DFT results

Task: estimate the DFT-LDA result for the (10-10) face of trigonal Ti₂NbN₃ (P-3m1) (7.8 Å slab).
Answer: calculated band gap 0.00 eV

Q: What does DFT (PBEsol) give for the (11-20) face of rhombohedral In₃Al₂P₃As₂ (R3m) (8.2 Å slab)?
A: The ionization energy is 5.33 eV.

Task: estimate the DFT (PBEsol) result for the (100) surface of AgCuIn4 (I422) (13.5 Å film).
Answer: work function 4.09 eV

Task: estimate the DFT (PBE) result for cubic LiRuIn₂ (Fm-3m).
Answer: density of states within about 0.2 eV of the Fermi level 0.493 states/eV per atom and mean Fermi velocity 6.462 10⁵ m/s

Q: What does DFT (PBE) give for Ti substituting for Nb (site 1 of 2) in NaLiNb2O6 (R3) (12.5% Ti)?
A: The net spin moment of the cell is 0.987 μB and the largest spin moment on one atom is 0.090 μB.

Q: What does DFT (PBE) give for the (11-20) surface of InAlSb2 (R3m) (6.8 Å film)?
A: The electron affinity is 4.58 eV.

Task: estimate the DFT (PBE) result for a Sn dopant on an In site (Sn_{In}) in rhombohedral InScZnO₄ (R3m) (1/4 substitution) (remark: doubtful: it includes the strain energy of another functional's geometry).
Answer: substitution energy 0.83 eV

Q: What does DFT (PBE) give for a neutral O interstitial in CdO (Fm-3m) (32-atom cell)?
A: The calculated gap between filled and empty levels is 0.000 eV.

Q: What does DFT (PBEsol) give for the (111) face of cubic Co (cobalt metal) (Fm-3m) (10.0 Å slab)?
A: The net magnetic moment is 1.67 μB/atom.

Q: What does MS2 give for LiAu3 (Pm-3m) (remark: doubtful: it includes the strain energy of another functional's geometry)?
A: The formation energy is -0.34 eV/atom.

Task: estimate the DFT (r2SCAN) result for a neutral In vacancy (V_{In}) (site 1 of 2) in trigonal In₂AlN₃ (P3m1) (supercell of 24 atoms) (remark: doubtful).
Answer: largest spin moment on one atom 0.554 μB

Q: What does DFT (r2SCAN) give for an O dopant on a N site (O_{N}) (next to 6 Nb) in hexagonal TaNb₂N₃ (P-6m2) (16.7% O doping)?
A: The lattice constant a is 2.940 Å, the lattice constant c is 8.733 Å, the mean distance from the doped site to its 6 nearest neighbours is 2.290 Å and the change in volume per atom is 0.602 %.

Task: estimate the rev-vdW-DF2 result for a neutral Cl vacancy (V_{Cl}) in hexagonal ZrCl₃ (zirconium(III) chloride) (P6₃/mcm) (in the chlorine-rich limit, using a cell of 24 atoms).
Answer: formation energy 4.35 eV

Q: What does DFT (r2SCAN) give for Hf2Ti2AuZn (Cm)?
A: The density of states within about 0.4 eV of the Fermi level is 0.603 states/eV per atom.

Task: estimate the PBE+D3(BJ) result for the (110) face of orthorhombic tridymite (silicon dioxide) (C222₁) (4.4 Å slab).
Answer: electron affinity 3.01 eV
Experimentally, SiO2 (amorphous) has an electron affinity of 0.9 eV (298 K).

Task: estimate the DFT (PBEsol) result for a neutral Si self-interstitial (Siᵢ) in hexagonal Hf₆AlSiC₄ (P-6m2) (supercell of 36 atoms).
Answer: density of states within about 0.4 eV of the Fermi level 0.251 states/eV per atom